Calculated properties

* the reaction Ru(CH2CHCH2)2(cod)(g) + 3 HCHO(g) → Ru(s) + 7 C2H2(g) + 3 CO(g) + 7 H2(g), cod: 1,5-cyclooctadiene: r²SCAN+rVV10//rev-vdW-DF2 (remark: this method missed its lab check, putting depositions too far uphill) reaction energy (electronic) 19.51 eV, reaction Gibbs energy at 200 °C with all gaseous species at partial pressures of 1 bar 8.07 eV, reaction Gibbs energy at 300 °C with all gaseous species at partial pressures of 1 bar 6.11 eV, reaction Gibbs energy at 400 °C with all gaseous species at partial pressures of 1 bar 4.12 eV
* amorphous oxide with a metal composition of In:Ga:Zn = 4:2:3, In atom (bonded to 5 O; to 6 O without the defect; 2.58 Å from the defect) at an O vacancy (charge +2; the missing O was bonded to 4 In; nearest metals In at 2.3 Å, In at 2.5 Å, In at 2.6 Å, Zn at 3.2 Å and In at 3.4 Å): LAK on r²SCAN geometries (remark: such values missed their lab check, which had only other elements; a learned potential made the glass) indium-115 quadrupolar coupling C_Q 266 MHz
* AlH2(CH3) adsorbed on the Al-terminated Ni2Al3(10-11) surface: detailed balance with unit sticking on optB88-vdW//rev-vdW-DF2 (remark: the same calculation in rev-vdW-DF2 missed its lab check on binding energies) desorption rate constant at 200 °C, log10(k/s⁻¹) -6.5, desorption rate constant at 300 °C, log10(k/s⁻¹) -2.5, desorption rate constant at 400 °C, log10(k/s⁻¹) 0.3
* alpha-aluminium oxide, aluminum-site niobium (NbAl), charge 0, spin 1, about C3 symmetry, nucleus: Nb with 6 O at 2.04 to 2.13 Å, part of the defect and with the most spin: HSE (remark: transition-metal guests' couplings missed their lab check; much of the isotropic part may be the PAW potential's error; the PAW potential put a test molecule's isotropic part far off; the orbital term is left out, and may be large) ⁹³Nb isotropic hyperfine coupling constant -258 MHz
* SiBr3I adsorbed on the Si-terminated Mo5Si3(110) surface: RPBE//rev-vdW-DF2 (remark: the same calculation in rev-vdW-DF2 missed its lab check) chemisorption or physisorption energy (negative if bound) 0.34 eV, formation energy relative to HBr(g), SiH4(g), HI(g) and H2(g) -2.21 eV
* In-Ga-O in the amorphous phase (In:Ga at. ratio 1:5), O atom (neighbours Ga at 1.85 Å (which has 4 O), Ga at 1.99 Å (5 O), In at 2.25 Å (6 O)), melt-quench model no. 4, without defects, 1 eV smearing, energy calibration from the experimental ZnO peak position: LAK with a full core hole on r²SCAN geometries (remark: not checked against measurements; a learned potential made the glass) σ_peak (O K-edge absorption, 1st of 3 peaks) 0.86 Mb, oxygen K-edge photoabsorption cross section at peak 2 of 3 0.77 Mb, O K-edge absorption cross section at the 3rd of 3 peaks 0.35 Mb
* In-Zn-O in the amorphous phase (In:Zn at. ratio 1:2), O atom (bonded to 1 In and 3 Zn at 1.90 to 2.08 Å), melt-quench model no. 6, without defects: r²SCAN with semicore states (remark: such values missed their lab check; a learned potential made the glass) ¹⁷O quadrupole coupling constant (C_Q) -2.50 MHz
* one Zr atom on free-standing monolayer h-BN with a Stone-Wales defect, at the transition state for passing through: r²SCAN+rVV10 (remark: the atom heals the defect) height relative to the layer mid-plane (negative below) 1.68 Å, QTAIM charge of Zr 1.19 e, Hirshfeld spin moment of Zr 0.14 μ_B, total magnetisation 0.0 μ_B, minimum Zr–N distance 2.21 Å, minimum Zr–B distance 2.23 Å
* Ta4N3 (I4/mmm, tetragonal), interstitial hydrogen diffusion: r²SCAN (remark: not checked against measurements) energy barrier to diffusion parallel to the (001) plane uncorrected for zero-point vibrations 2.89 eV, ZPE-corrected diffusion barrier in the (001) plane 2.98 eV
* Cu at the Σ5 (310)[001] symmetric tilt grain boundary in fcc Ir, substituting for Ir, 1.07 solute atoms per nm²: r²SCAN + Landauer transport (remark: this method missed its lab check on pure metals' clean boundaries; may not be converged) added area-specific resistance vs. the undoped boundary -0.005 fΩ m², Sharvin-corrected specific resistance 0.784 fΩ m², mean electron reflectance 61.6 %, areal Landauer conductance 0.7852 ×10¹⁵ S/m²
* pristine CoSi2(111) terminated by a complete Si–Co–Si triple layer, C atom (in CH3; bonded to 3 H, and to Si of the surface) of reacted AlMeCl2 (split into AlCl2 (on Co) and CH3 (on Si)), 0.91 nm⁻² coverage: PBEsol ΔSCF on r²SCAN+rVV10 geometries (remark: its lab check passed, but had no case like this; other products may be lower) C 1s core-level binding energy relative to EF (calibrated against one experimental peak) 283.11 eV
* baddeleyite-type hafnium dioxide, lutetium-tungsten pair (LuHf–WHf), charge -1, spin 1, about C1 symmetry, nucleus: W with 7 O at 1.99 to 2.19 Å, part of the defect and with the most spin: HSE (remark: transition-metal guests' couplings missed their lab check; much of the isotropic part may be the PAW potential's error; the PAW potential made test molecules' isotropic parts too large; the orbital term is left out, and may be large; the isotropic part lacks core polarization; in a test radical the isotropic part was over 25% off the all-electron value) isotropic component of the ¹⁸³W hyperfine interaction -179 MHz
* formation of NH2NH* and H* from N2H4* on the Mo(110) slab with EtCp preadsorbed at a surface density of 2.3 nm⁻², supercell area of 1.75 nm²: r²SCAN+rVV10//rev-vdW-DF2 (remark: the same calculation in rev-vdW-DF2 missed its lab check on clean surfaces' barriers; the clean surface's cell may differ in width) TS energy shift, covered minus clean surface, gas-referenced 0.63 eV
* free-standing single layer of 1T-ZrS2 with one adsorbed platinum atom: rev-vdW-DF2 (remark: at one charge the adatom has sunk in, nearly as a split interstitial; one charge is never the lowest in HSE06 (negative U); such values missed their lab check) (+1/+2) double donor level above the valence band -0.29 eV, (+1/+2) double donor level below the conduction band 1.42 eV, ε(+2/+1) vs. vacuum -6.88 eV
* F-covered monoclinic ZrO2(-111), 18.0 F atoms/nm², reaction Zr* + F* + Hhfac(g) → Zr(hfac)* + HF(g) at a top Zr atom (originally bonded to 6 F; already out on the surface, 6.4 Å from its lattice site), after surface restructuring, in a cell of 1.33 nm²: rev-vdW-DF2//r²SCAN+rVV10 (remark: not checked against measurements; the surface has many rebuilt forms, and lower ones may exist; the surface is metastable, as it has a lower form) ΔE of ligand uptake -0.22 eV
* BCl3 adsorbed on bare Ni(100), coverage 1.04 per nm², intact: rev-vdW-DF2 (remark: at best metastable, as a reacted form is lower in r2SCAN+rVV10) shortest bond length between an B atom of the adsorbate and an Ni atom of the surface 2.06 Å